Simulation summary

Compound	Space group	Functional	Energy of mixing from AuSO4 and AuSeO4 in the I-4 structure [meV/atom]
Au2SeSO8	P-4	GGA-PBEsol	4.539